Simulation summary

Q: What does PBE+D3(BJ) give for 3R-molybdenum disulphide (+1.5% biaxial strain in the (0001) plane)?
A: The energy relative to the unstrained cell is 6.297 meV/atom and the mean in-plane stress, positive in tension is 4.039 GPa.

Task: estimate the DFT-LDA result for a freestanding sheet of CdBiSbTe4.
Answer: ionization potential 5.2 eV